{"compound": "N8O6P6Sr3", "space_group": "P-3", "method": "r²SCAN", "shear modulus [GPa]": 57.3, "elastic modulus (E) [GPa]": 143, "Poisson coefficient": 0.25, "mass per unit volume [g/cm³]": 3.91, "inverse volume compressibility [GPa]": 92.6, "universal anisotropy": 1.1}
{"compound": "Cr3Ta2V", "space_group": "R-3m", "method": "r²SCAN", "shear modulus [GPa]": 99.3, "elastic modulus (E) [GPa]": 263, "Poisson coefficient": 0.32, "mass per unit volume [g/cm³]": 11.3, "inverse volume compressibility [GPa]": 248, "universal anisotropy": 0.04}
{"compound": "Al2Pd5Pt5", "space_group": "C2/m", "method": "r²SCAN", "shear modulus [GPa]": 64.7, "elastic modulus (E) [GPa]": 176, "Poisson coefficient": 0.36, "mass per unit volume [g/cm³]": 14.6, "inverse volume compressibility [GPa]": 213, "universal anisotropy": 0.88}
{"compound": "BaO8P2Pt", "space_group": "C2/m", "method": "r²SCAN", "shear modulus [GPa]": 40.5, "elastic modulus (E) [GPa]": 103, "Poisson coefficient": 0.27, "mass per unit volume [g/cm³]": 5.34, "inverse volume compressibility [GPa]": 65.1, "universal anisotropy": 0.97}